PBE0-D3(BJ)//ωB97X-D3(BJ) run on gas-phase reaction Mo(cyclo[CH2CHCHCHCHCHCH])(CO)2 + cyclo[NHSiH2NHSiH2] → MoH(cyclo[CH2CHCHCHCHCHCH])(cyclo[NSiH2NHSiH2])(CO)2, second reactant: a molecular model of a silazane ring of two Si; surface modeled: silicon nitride (remark: not checked against measurements; a structure keeps a stray imaginary mode) finished: enthalpy barrier at 298 K with respect to the free reactants on the singlet potential energy surface = -4.6 kJ/mol
r2SCAN meta-GGA run on amorphous InGaZnO4 quenched at 270 K/ps, O atom (bonded to 2 In and 1 Zn at 2.01 to 2.05 Å), defect-free, quenched sample 5 (remark: such values missed their lab check; a learned potential made the glass; the sign means little, as η is near 1) finished: NQCC C_Q for ¹⁷O = -4.09 MHz, asymmetry parameter η of the electric field gradient tensor = 0.97
r2SCAN + T-matrix and Boltzmann transport run on zinc-blende Ge0.5Si0.5 in F-43m, N atom occupying a Ge lattice site, ordered model, neutral, 1 unpaired electron, N relaxed off the site, 1e20 defects/cm³, 300 K, relaxation-time approximation (remark: this method missed its lab check; leaves out scattering by the defect's spin or reorientation; the real, disordered material conducts heat much less well) finished: vibrational frequency below which modes carry 50% of the phonon heat flux = 1.4 THz, MFP below which phonons contribute 50% of the lattice thermal conductivity = 730 nm
ωB97M-V//ωB97X-D3(BJ) run on gas-phase ion-pair formation e⁻ + AlBr3(NCMe) → AlBr3⁻ + MeCN⁺ + e⁻, NCMe: acetonitrile (remark: not checked against measurements) finished: thermochemical threshold Eth(0 K) = 11.60 eV
LAK run on NbNiP in Pnma, r2SCAN structure, axes b < a < c finished: ρλ along the a axis at constant λ = 42.6 ×10⁻¹⁶ Ω m², product of bulk resistivity and electron mean free path for current along b, with constant mean free path = 43.7 ×10⁻¹⁶ Ω m², ρ₀λ product along c (constant mean free path approximation) = 38.3 ×10⁻¹⁶ Ω m², resistivity times electron mean free path (same λ for all states, from the directional mean of the conductivity) = 41.4 ×10⁻¹⁶ Ω m²
binary-encounter-Bethe (BEB) theory on Hartree-Fock orbitals with an ωB97M-V threshold run on gaseous SeEtCl, name: chloro(ethyl)selenium (remark: not checked against measurements) finished: electron-impact TICS at 70 eV = 12.7 Å², electron-impact TICS at 100 eV = 12.1 Å², electron-impact TICS at 200 eV = 9.29 Å², electron-impact TICS at 500 eV = 5.30 Å², electron-impact TICS at 1000 eV = 3.18 Å²
PBE0-D3(BJ) run on gas-phase reaction CH3C(NH)NH2 → CH3CN + NH3 finished: ν‡ (magnitude of the imaginary frequency) = 1751 1/cm, breaking N-H bond distance at the TS = 1.488 Å, breaking C-N bond distance at the TS = 1.598 Å, transition-state N–H distance for the bond being formed = 1.213 Å
HSE06 on r2SCAN+rVV10 geometries run on rock salt AlN with B on 20.8% of the cation sites, stress-free, one quasi-random Al38B10N48 cell (remark: not checked against measurements) finished: highest occupied level relative to that of the wurtzite phase, aligned at the anions = 0.67 eV, conduction band minimum relative to that of the wurtzite phase, anion-aligned = -0.83 eV